First-principles data

Within HSE06 on r2SCAN geometries, an In atom (bonded to 4 O and 1 H; to 5 O without the defect; 2.21 Å from the defect) at an O vacancy holding one H (charge +1; as H on metal; the missing O was bonded to 1 In, 1 Ga and 1 Zn; nearest metals Ga at 1.8 Å, In at 2.3 Å, Zn at 2.6 Å, Ga at 3.3 Å and Zn at 3.5 Å) in amorphous In-Ga-Zn oxide (In:Ga:Zn = 2:1:1) (remark: such values missed their lab check, which had only other elements; a learned potential made the glass) is found to have a ¹¹⁵In quadrupolar coupling constant C_Q of 341 MHz.
Within r2SCAN meta-GGA, an In atom (bonded to 6 O; 3.79 Å from the defect) at interstitial H (charge -1; as a hydroxyl; nearest metals Zn at 2.4 Å, Ga at 2.4 Å, Zn at 2.7 Å, In at 3.1 Å and In at 3.3 Å) in amorphous InGaZnO4 (remark: such values missed their lab check, which had only other elements; a learned potential made the glass; metals trap two of the electrons, and in HSE06 such forms are almost never as stable as charge +1; includes a lasting rearrangement of the glass; the sign means little, as η is near 1) is found to have a ¹¹⁵In quadrupolar coupling constant C_Q of -144 MHz and an electric field gradient asymmetry parameter of 0.98.
Within r2SCAN meta-GGA, an In atom (bonded to 6 O at 2.04 to 2.52 Å) in amorphous indium gallium zinc oxide with an atomic ratio of In:Ga:Zn = 10:1:1 (pristine structure from quench run 3) (remark: such values missed their lab check, which had only other elements; a learned potential made the glass) is found to have a ¹¹⁵In quadrupolar coupling constant C_Q of -339 MHz and an electric field gradient asymmetry parameter of 0.51.
Within LAK on r2SCAN geometries, an In atom (bonded to 5 O; 3.87 Å from the defect) at an O vacancy (charge +2; the missing O was bonded to 3 In and 1 Zn; nearest metals Zn at 2.1 Å, In at 2.4 Å, In at 2.7 Å, In at 2.8 Å and Ga at 3.2 Å) in amorphous indium gallium zinc oxide with an atomic ratio of In:Ga:Zn = 4:1:1 (remark: such values missed their lab check, which had only other elements; a learned potential made the glass; includes a lasting rearrangement of the glass) is found to have a ¹¹⁵In quadrupolar coupling constant C_Q of 198 MHz.
Within LAK on r2SCAN geometries, an In atom (bonded to 5 O and 1 H; to 6 O without the defect; 1.96 Å from the defect) at an O vacancy holding two H (charge +2; as one H on metal and a hydroxyl; the missing O was bonded to 4 In; nearest metals In at 2.0 Å, In at 2.1 Å, In at 2.7 Å, In at 2.8 Å and In at 3.8 Å) in amorphous In<sub>2</sub>O<sub>3</sub> (remark: such values missed their lab check, which had only other elements; a learned potential made the glass) is found to have a ¹¹⁵In quadrupolar coupling constant C_Q of -213 MHz.
Within HSE06 on r2SCAN geometries, an In atom (neighbours O at 2.07, 2.08, 2.10 and 2.13 Å; nearest metal Ga at 3.12 Å; 2.49 Å from the defect) at interstitial H (charge +1; as a hydroxyl; nearest metals Zn at 2.4 Å, In at 2.5 Å, Zn at 2.5 Å, In at 2.6 Å and In at 2.6 Å) in amorphous indium gallium zinc oxide with an atomic ratio of In:Ga:Zn = 4:2:3 (remark: such values missed their lab check, which had only other elements; a learned potential made the glass) is found to have a ¹¹⁵In quadrupolar coupling constant C_Q of 193 MHz and an electric field gradient asymmetry parameter of 0.58.
An In atom (bonded to 5 O; to 6 O without the defect; 2.19 Å from the defect) at an O vacancy (charge 0; the missing O was bonded to 3 In and 1 Zn; nearest metals In at 1.8 Å, Zn at 1.8 Å, In at 2.2 Å, In at 2.9 Å and Zn at 3.7 Å) in amorphous indium gallium zinc oxide with an atomic ratio of In:Ga:Zn = 1:1:2 was studied in HSE06 on r2SCAN geometries (remark: such values missed their lab check, which had only other elements; a learned potential made the glass), where its ¹¹⁵In quadrupolar coupling constant C_Q equals -257 MHz.
Within HSE06 on r2SCAN geometries, an In atom (bonded to 6 O; 3.12 Å from the defect) at interstitial H (charge -1; as a hydroxyl; nearest metals In at 2.7 Å, In at 2.8 Å, In at 2.9 Å, In at 3.0 Å and Zn at 3.1 Å) in amorphous indium gallium zinc oxide with an atomic ratio of In:Ga:Zn = 3:1:1 (remark: such values missed their lab check, which had only other elements; a learned potential made the glass; metals trap two of the electrons, and in HSE06 such forms are almost never as stable as charge +1; includes a lasting rearrangement of the glass) is found to have a ¹¹⁵In quadrupolar coupling constant C_Q of 210 MHz.
Within LAK on r2SCAN geometries, an In atom (bonded to 6 O; 3.26 Å from the defect) at interstitial H (charge -1; as a hydroxyl; nearest metals In at 2.5 Å, Ga at 2.5 Å, In at 2.6 Å, In at 2.6 Å and In at 2.9 Å) in amorphous In-Ga oxide (In:Ga = 2:1) (remark: such values missed their lab check, which had only other elements; a learned potential made the glass; it may ionize in a larger cell; metals trap two of the electrons, and in HSE06 such forms are almost never as stable as charge +1; includes a lasting rearrangement of the glass) is found to have a ¹¹⁵In quadrupolar coupling constant C_Q of 253 MHz.
Within r2SCAN meta-GGA, an In atom (bonded to 5 O at 2.07 to 2.23 Å) in amorphous indium gallium zinc oxide with an atomic ratio of In:Ga:Zn = 2:1:2 (pristine structure from quench run 2) (remark: such values missed their lab check, which had only other elements; a learned potential made the glass) is found to have a ¹¹⁵In quadrupolar coupling constant C_Q of 264 MHz and an electric field gradient asymmetry parameter of 0.49.
An In atom (bonded to 6 O at 2.02 to 2.52 Å) in amorphous indium gallium zinc oxide with an atomic ratio of In:Ga:Zn = 3:1:2 (pristine structure from quench run 1) was studied in r2SCAN with semicore states (remark: such values missed their lab check, which had only other elements; a learned potential made the glass), where its ¹¹⁵In quadrupolar coupling constant C_Q equals -256 MHz.
An In atom (bonded to 5 O and 1 H; to 5 O without the defect; 1.96 Å from the defect) at interstitial H (charge -1; as H on metal; nearest metals Zn at 1.7 Å, In at 2.0 Å, In at 2.8 Å, In at 3.0 Å and Zn at 3.1 Å) in amorphous indium gallium zinc oxide with an atomic ratio of In:Ga:Zn = 5:1:6 was studied in r2SCAN meta-GGA (remark: such values missed their lab check, which had only other elements; a learned potential made the glass; usually not the lowest form at this charge), where its ¹¹⁵In quadrupolar coupling constant C_Q equals 192 MHz and its electric field gradient asymmetry parameter equals 0.60.
An In atom (with a share of the trapped electrons; neighbours O at 2.11, 2.19, 2.22 and 2.24 Å; nearest metal In at 2.86 Å; 2.38 Å from the defect) at interstitial H (charge -1; as a hydroxyl; nearest metals Ga at 2.3 Å, In at 2.4 Å, In at 2.4 Å, Zn at 2.5 Å and Ga at 2.5 Å) in amorphous indium gallium zinc oxide with an atomic ratio of In:Ga:Zn = 2:2:1 was studied in LAK on r2SCAN geometries (remark: such values missed their lab check, which had only other elements; a learned potential made the glass; it may ionize in a larger cell; metals trap two of the electrons, and in HSE06 such forms are almost never as stable as charge +1), where its ¹¹⁵In quadrupolar coupling constant C_Q equals 253 MHz and its electric field gradient asymmetry parameter equals 0.20.
An In atom (bonded to 5 O; 3.46 Å from the defect) at interstitial H (charge -1; as H on metal; nearest metals Zn at 1.7 Å, In at 1.9 Å, In at 2.9 Å, Zn at 3.1 Å and In at 3.5 Å) in amorphous indium gallium zinc oxide with an atomic ratio of In:Ga:Zn = 5:1:3 was studied in r2SCAN meta-GGA (remark: such values missed their lab check, which had only other elements; a learned potential made the glass; usually not the lowest form at this charge; includes a lasting rearrangement of the glass), where its ¹¹⁵In quadrupolar coupling constant C_Q equals -194 MHz and its electric field gradient asymmetry parameter equals 0.20.
An In atom (bonded to 5 O at 2.07 to 2.27 Å) (the lower in coupling of 2 such) in a-In-Zn-O (cation ratio In:Zn = 5:1) (pristine structure from quench run 2) was studied in r2SCAN with semicore states (remark: such values missed their lab check, which had only other elements; a learned potential made the glass), where its ¹¹⁵In quadrupolar coupling constant C_Q equals -120 MHz.